Calculated properties

α-SrAl2O4 by r2SCAN meta-GGA (remark: signs depend on the cell's orientation) => lattice contribution to the linear electro-optic coefficient r43 0.03 pm/V
SiC [P3m1, trigonal] by r2SCAN meta-GGA (remark: signs depend on the cell's orientation) => lattice contribution to the linear electro-optic coefficient r51 -0.24 pm/V, lattice contribution to the linear electro-optic coefficient r22 -0.20 pm/V, lattice contribution to the linear electro-optic coefficient r33 0.63 pm/V
AgCuAl2Se4 [I-42m, tetragonal] by r2SCAN meta-GGA (remark: signs depend on the cell's orientation) => lattice contribution to the linear electro-optic coefficient r63 0.25 pm/V, lattice contribution to the linear electro-optic coefficient r41 0.49 pm/V
MgAl10O16 [R3m, rhombohedral] by r2SCAN meta-GGA (remark: signs depend on the cell's orientation) => lattice contribution to the linear electro-optic coefficient r51 0.06 pm/V, lattice contribution to the linear electro-optic coefficient r33 0.06 pm/V, lattice contribution to the linear electro-optic coefficient r22 0.03 pm/V, lattice contribution to the linear electro-optic coefficient r13 0.03 pm/V